(10-10)-oriented hexagonal HfCuZn surface (space group P-62m, #189), 17.5 Å film by r2SCAN+SOC => density of states within about 0.2 eV of the Fermi level 0.674 states/eV per atom
(001)-oriented monoclinic V6Mo2Mn surface (space group C2/m, #12), 18.9 Å film by MS1 => density of states within about 0.2 eV of the Fermi level 1.026 states/eV per atom
V3PN (space group Cmcm), (110) surface, 8.8 Å film by r2SCAN => density of states within about 0.2 eV of the Fermi level 0.808 states/eV per atom
Ag4CuIn (space group Amm2), (010) surface, 7.4 Å film by PBEsol => density of states within about 0.2 eV of the Fermi level 0.343 states/eV per atom
(110)-oriented tetragonal InAl5 surface (space group P4/mmm, #123), 10.4 Å film by HSE06 => density of states within about 0.2 eV of the Fermi level 0.379 states/eV per atom
ScAlGe (space group Cmcm), (100) surface, 3.9 Å film by PBEsol => density of states within about 0.2 eV of the Fermi level 0.618 states/eV per atom
(010)-oriented monoclinic Y3Au4Ga2 surface (space group C2/m, #12), 9.0 Å film by r2SCAN => density of states within about 0.2 eV of the Fermi level 0.595 states/eV per atom
MoCr4 (space group I4/m), (100) surface, 9.7 Å film by BEEF-vdW => density of states within about 0.2 eV of the Fermi level 1.000 states/eV per atom
tetragonal MgHf4Zn5 (space group P4/mmm, #123) by PBEsol => density of states within about 0.2 eV of the Fermi level 0.450 states/eV per atom, shear modulus (Hill average) 40.94 GPa, Young's modulus (Hill average) 108.8 GPa, elastic constant C11 131.6 GPa, elastic constant C12 88.22 GPa, elastic constant C13 96.82 GPa
tetragonal IrCoGe4 (space group P4/mmm, #123) by OFR2 => density of states within about 0.2 eV of the Fermi level 0.403 states/eV per atom
(010)-oriented orthorhombic iron dinitride surface (space group Pnnm, #58), 6.8 Å film by r2SCAN => density of states within about 0.2 eV of the Fermi level 0.388 states/eV per atom
trigonal Au6GeBi2 (space group P-3m1, #164) by r2SCAN => density of states within about 0.2 eV of the Fermi level 0.323 states/eV per atom
Y2ZrAs3 (space group I4/mmm) by mBEEF => density of states within about 0.2 eV of the Fermi level 0.281 states/eV per atom
(110)-oriented cubic LaPt surface (space group Fm-3m, #225), 12.6 Å film by HSE06 => density of states within about 0.2 eV of the Fermi level 0.499 states/eV per atom
NbNi2 (space group I4/mmm), (001) surface, 15.6 Å film by PBEsol (remark: doubtful: the average over energy may be far from the value at the Fermi level itself, and can even change the other way) => density of states within about 0.2 eV of the Fermi level 0.752 states/eV per atom
Ti3Ir2NiGa3 (space group P-62m) by vdW-DF-cx => density of states within about 0.2 eV of the Fermi level 0.339 states/eV per atom